DFT results

crystal, symmetry, system, lab value, theory, result
Ba2Cd3Ge4Mg, "C222, #21", (001) in-plane biaxial strain of -0.5%, -, PET-OMAD-S (machine-learned potential), lowest optical phonon frequency at Γ (imaginary shown as negative) 32.62 cm^-1
Ag5CdHf6, "Cmm2, #35", -, -, r2SCAN+rVV10, average DOS within approximately ±0.4 eV of the Fermi level 0.447 states/eV per atom
Rh4Sn3Pb5, P-43m, "+2.4% uniaxial strain along [110], other dimensions held", -, HSEsol+SOC, theoretical bandgap energy 0.00 eV
L21 Co2MnSi, -, (110) in-plane biaxial strain of +4.5%, "unstrained Co2MnSi (L2_1 Heusler, Fm-3m): saturation moment per atom = 1.23 μB", r2SCAN, net magnetic moment μ 1.26 μB per atom
AlAsGa2P2, "P3m1, #156", -, -, r2SCAN, E_form -0.55 eV atom⁻¹
Au6Cs2SSe3, "Cm, #8", at the lattice parameters of Fr2Au6Se3S, -, RS-DDH, theoretical bandgap energy 2.76 eV
LuO4Sb, "P2/c, #13", -, -, PBEsol, conduction-band effective mass 0.37 m_0
TiV4AlC2, P-6m2, -, -, r2SCAN, V/N 12.1 Å^3/atom